Simulation summary

bare Ir(111), Ge atom (bonded to 4 Cl, and to Ir of the surface) of intact adsorbed GeCl4, coverage 0.98 per nm² by PBEsol ΔSCF on r2SCAN+rVV10 geometries (remark: not checked against measurements; partly dissociated, with a bond stretched by over 18%; a 3p hole stands in for the 3d one; at best metastable, as a reacted form is lower) -> EB(Ge 3d5/2) + Φ(adsorbate-free surface) − EB(Ge 3d5/2 of Ge bonded to 4 Cl in gas-phase GeCl₄) -3.45 eV